A free-standing 3.07 nm thick (111) film of Al3Sc [Pm-3m] (13 atomic layers, with 3.5 F atoms/nm² adsorbed in an ordered layer on the top face) was studied in PBEsol on rescaled r2SCAN geometries, where its DOS at E$_{F}$ per conductor atom equals 0.353 states/(eV atom). Within PBEsol + non-self-consistent spin-orbit coupling on rescaled r2SCAN geometries, an unsupported Ø 0.48 nm nanowire with [0001] axial orientation, made of niobium disilicide (NbSi$_{2}$) [P6$_{2}$22, hexagonal] (modeled as a periodic Nb$_{3}$Si$_{5}$ cell of 8 atoms) (remark: partly reconstructed from the ideal cut) is found to have an electronic density of states at the Fermi energy, N(E$_{F}$) of 0.314 states/(eV atom). An unsupported Ø 1.08 nm nanowire with [2-1-10] axial orientation, made of ditantalum nitride (Ta$_{2}$N) [P-3m1, trigonal] (modeled as a periodic Ta$_{14}$N$_{7}$ cell of 21 atoms) was studied in DFT-r2SCAN (remark: magnetic here, unlike the bulk, perhaps spuriously), where its electronic density of states at the Fermi energy, N(E$_{F}$) equals 0.315 states/(eV atom). Within DFT-PBEsol, randomly placed Cl atoms on Ni sites in NiAl [Pm-3m] (2.8 per 100 lattice sites, or 6% of the Ni sites) is found to have an electronic density of states at the Fermi energy, N(E$_{F}$) of 0.37 states/(eV atom). A freestanding (10-10) thin film (t = 1.17 nm) of ruthenium (Ru) [P6$_{3}$/mmc, hexagonal] (10 atomic planes, Ru termination top and bottom with bulk-truncated d$_{12}$ = 0.78 Å, ordered H adsorption on the top side, coverage 8.7 atoms/nm²) was studied in RPBE on rescaled r2SCAN geometries (remark: functionals differ widely on its moments), where its DOS at E$_{F}$ per conductor atom equals 1.14 states/(eV atom). A freestanding (100) thin film (t = 1.1 nm) of copper dialuminide (CuAl$_{2}$) [I4/mcm, tetragonal] (11-layer slab, Al-terminated on both sides, outermost Al–Al interlayer spacing 1.09 Å before relaxation, ordered N adlayer on the top surface at 3.5 atoms/nm²) was studied in PBEsol on rescaled r2SCAN geometries (remark: partly reconstructed from the ideal cut), where its DOS at E$_{F}$ per conductor atom equals 0.525 states/(eV atom). Within PBEsol on rescaled r2SCAN geometries, a freestanding (111) thin film (t = 5 nm) of gold (Au) [Fm-3m, cubic] (21-layer slab) is found to have an electronic density of states at the Fermi energy, N(E$_{F}$) of 0.287 states/(eV atom).